Calculated properties

Si-terminated bare CoSi2(111) surface (outermost trilayer Si-Co-Si), surface Co atom (bonded to 7 Si, and to Hf of the adsorbate; 0.6 Å below the adsorbate-free surface's top heavy atom; one of 3 alike) beside reacted HfI4 (split into HfI3 (on Co and Si) and I (on Co and Si)), coverage 0.91 per nm²
functional: r2SCAN on r2SCAN+rVV10 geometries
remark: other products may be lower
initial-state Bader charge of Co (no core hole): -1.06 e
Bader atomic charge q(Co) in the core-hole final state, hole charge counted: -0.78 e
initial-state Co 2p3/2 CLS range over like atoms (max − min): 0.12 eV

bare Au(100) following fluorine adsorption, 11.9 × 10¹⁴ cm⁻² F added, 1.34 nm² cell
functional: r2SCAN+rVV10
remark: a rebuilt layer, which a real surface needn't reach; from a provisional projection
initial mean ICOHP of intact Au–Au backbonds, surface Au later bonded to 1 added F: -0.69 eV
ICOHP_avg,after of retained Au–Au back bonds for surface Au coordinated by 1 added F: -0.71 eV

amorphous In-Ga-Zn oxide (In:Ga:Zn = 3:1:1), O atom (bonded to 1 In, 1 Ga and 1 Zn; 2.79 Å from the defect) at an O vacancy (charge 0; the missing O was bonded to 2 In and 2 Zn; nearest metals In at 1.6 Å, In at 1.8 Å, Zn at 2.3 Å, Zn at 2.5 Å and Zn at 3.2 Å)
functional: HSE06 on r2SCAN geometries
remark: such values missed their lab check; a learned potential made the glass; includes a lasting rearrangement of the glass
C_Q(¹⁷O): 5.66 MHz

baddeleyite-type HfO2, pair made of S replacing O and S replacing O, charge -1, spin 1/2, on the O site with 3 Hf at a mean 2.08 Å and the O site with 3 Hf at a mean 2.08 Å, about C1 symmetry, nucleus: Hf with 7 O at 2.04 to 2.20 Å, 4.02 Å from the atom with the most spin
functional: HSE06
remark: hardly checked against measurements for such a metal; the orbital term is left out, and may be large; the isotropic part lacks core polarization
¹⁷⁷Hf Fermi contact hyperfine interaction: 33.1 MHz
dipolar ¹⁷⁷Hf hyperfine coupling constant T (A∥ = a_iso + 2T): -0.83 MHz

rhombohedral LaAlO3 (space group R-3c), Sr on La's site, net spin 1 μB at charge 0 and 0 μB at charge -1
functional: HISS
remark: such values missed their lab check
effective harmonic phonon energy of the q = 0 potential energy curve in the 0/-1 configuration coordinate diagram: 28 meV
Franck–Condon energy E_FC in final charge state -1, from the ground-state geometry of initial charge state 0: 1.30 eV
HR factor, q = -1, starting at the q = 0 geometry: 36
effective harmonic phonon energy of the q = -1 potential energy curve in the 0/-1 configuration coordinate diagram: 31 meV
0 K emission peak width (FWHM) for capture of a CBM electron by the 0 charge state: 0.56 eV

elementary step WO(C2H5)F3* + H* → WOF3* + C2H6* on W(110)
functional: harmonic transition-state theory on optB88-vdW//rev-vdW-DF2
remark: the same calculation in rev-vdW-DF2 missed its lab check on barriers
log10 of the forward rate constant in site⁻¹ s⁻¹ at 200 °C and unit coverages: 1.1
log10 of the forward rate constant in site⁻¹ s⁻¹ at 300 °C and unit coverages: 3.3
log10 of the forward rate constant in site⁻¹ s⁻¹ at 400 °C and unit coverages: 4.9
log10 of the site-normalized backward rate constant in s⁻¹ at unit coverages, 300 °C: -0.8

GaN, pair made of Fe replacing Ga and Mg replacing Ga, charge -1, spin 5/2, about Cs symmetry, nucleus: N with 3 Ga at 1.94 Å and 1 Fe at 1.98 Å, 1.98 Å from the atom with the most spin, mean of 2 alike
functional: HSE06
net p-electron spin within the atom's projector augmented-wave sphere: 0.094 electrons

Cu (space group Fm-3m), Nb randomly substituted for Cu, 2.9 per 100 lattice sites
functional: PBEsol
root mean square deviation (RMSD) of atomic positions from the lattice sites: 0.06 Å
largest eigenvalue of the strain tensor relative to the volume-matched perfect crystal, in any cell, accurate to within 2 points: 0.9 %